GGA-PBEsol predicts that LuHCl (space group No. 166) (crystal structure from r2SCAN) (remark: without dispersion, so weakly bound layers or chains may lie too far apart) has a product ρλ of resistivity and mean free path (constant mean free path, along a) of 46.7 ×10⁻¹⁶ Ω m², a product ρλ of resistivity and mean free path (constant mean free path, along c) of 1310 ×10⁻¹⁶ Ω m² and a product ρλ of resistivity and mean free path (constant mean free path, from the conductivity's mean over directions) of 68.9 ×10⁻¹⁶ Ω m². LAK predicts that Sr2Cu2O5 (space group Pbam) (r2SCAN structure, axes c < a < b) (remark: it has a gap, or nearly one, in some functional, so may be no metal) has a product ρλ of resistivity and mean free path (constant mean free path, along a) of 113 ×10⁻¹⁶ Ω m², a product ρλ of resistivity and mean free path (constant mean free path, along b) of 170 ×10⁻¹⁶ Ω m², a product ρλ of resistivity and mean free path (constant mean free path, along c) of 50.8 ×10⁻¹⁶ Ω m² and a product ρλ of resistivity and mean free path (constant mean free path, from the conductivity's mean over directions) of 87.1 ×10⁻¹⁶ Ω m². LAK predicts that Pd3TlH (space group No. 221) (crystal structure from r2SCAN) has a product ρλ of resistivity and mean free path (constant mean free path) of 49.9 ×10⁻¹⁶ Ω m². GGA-PBEsol predicts that Lu4Rh7Ge6 (space group No. 229) (crystal structure from r2SCAN) has a product ρλ of resistivity and mean free path (constant mean free path) of 21.0 ×10⁻¹⁶ Ω m².